KICl (P1) was studied in PBEsol+D3(BJ) (remark: doubtful: it includes the strain energy of another functional's geometry), where its energy of mixing from KCl2 and KI2 in the C2/m structure equals -15.18 meV/atom.